Computed values

r2SCAN+D3(BJ) gives the (100) surface of Cs2CdGeTe4 in I-42m (13.5 Å film) an IP of 5.28 eV.
r2SCAN gives a Se-for-S substitution in a sheet of ZnYPS (1 in every 8 substituted) (remark: doubtful) an IP of 6.50 eV.
HSE06 gives PbLi₂GeS₃Se(0 1 0) in Cm, No. 8 (13.8 Å thick) an IP of 5.64 eV.
SCAN+rVV10 gives BiAuCaSe₃(0 0 1) in P2₁/m, No. 11 (9.5 Å thick) an IP of 5.37 eV.
r2SCAN+SOC predicts that Sn₂SrTe₃(0 1 0) in Immm, No. 71 (9.6 Å thick) has an IP of 4.19 eV.
PBEsol gives RhInO₃ perovskite(1 0 0) (10.8 Å thick) an IP of 5.16 eV.
r2SCAN predicts that AuKBr₃(1 0 0) in C2/m, No. 12 (5.4 Å thick) has an IP of 5.68 eV.
HSE06 gives AgScSe₂(1 0 0) in P2₁2₁2₁, No. 19 (6.0 Å thick) an IP of 5.85 eV.
r2SCAN+D4 predicts that a 2D sheet of GaCl in C2/m, No. 12 (2-layer stack) has an IP of 4.85 eV.
r2SCAN predicts that SnCa₂Te₃(11-20) in P-3m1, No. 164 (8.9 Å thick) has an IP of 4.52 eV.
PBEsol gives ordered Ba₀.₂₅Sr₀.₇₅S(1 1 0) in P4/mmm, No. 123 (9.1 Å thick) an IP of 4.34 eV.
HSE06 predicts that GaCdSbTe(11-20) in R3m, No. 160 (6.6 Å thick) has an IP of 5.34 eV.
HSE06 gives SrBa₂Sb₂(11-20) in P-3m1, No. 164 (8.6 Å thick) an IP of 3.29 eV.
BEEF-vdW predicts that a 2D sheet of ReMoTaSe₆ in Cm, No. 8 (1 layer thick) has an IP of 5.36 eV.
PBEsol predicts that MgC₂(1 1 0) in P4₂/mnm, No. 136 (8.3 Å thick) has an IP of 6.28 eV.
r2SCAN+rVV10 gives the (11-20) surface of Ga2Al2BAs5 in R3m (7.8 Å film) an IP of 5.37 eV.
r2SCAN gives the (110) surface of MgHgSe2 in I-42d (4.2 Å film) an IP of 6.11 eV.
HISS gives the (100) surface of Sr2ZnPAs in Cmc21 (4.2 Å film) an IP of 3.18 eV.
HSE06 gives scheelite LuLiF₄(0 0 1) (10.5 Å thick) an IP of 10.39 eV.
PBEsol predicts that Cd₂SPo(1 1 0) in I-42d, No. 122 (8.9 Å thick) has an IP of 5.34 eV.
MS-B86bl predicts that a 2D sheet of Sb₃AsS₆ (remark: doubtful) has an IP of 5.31 eV.
LDA gives a sheet of Bi2Sb2S3Te3 in P2/m (1 layer) an IP of 5.15 eV.
MGGAC predicts that RbCsO(11-20) in R3m, No. 160 (4.1 Å thick) has an IP of 1.71 eV.
HLE16 gives a sheet of Ga6Te3SeS2 in Cm (1 layer) (remark: doubtful) an IP of 6.69 eV.